{"formula": "Zr4C2Sb", "sg": "No. 63", "xc": "r²SCAN", "formation energy [eV/atom]": -0.86}
{"formula": "Cu2AsTe4", "sg": "P-42m", "xc": "r2SCAN+rVV10", "field gradient Vzz (Cu) [×10²¹ V/m²]": 1.01, "field gradient's asymmetry (Cu)": 0.63, "quadrupole coupling size (Cu) [MHz]": 5.36, "highest NQR line (Cu) [MHz]": 2.85, "field gradient Vzz (As) [×10²¹ V/m²]": -2.58, "field gradient's asymmetry (As)": 0.00}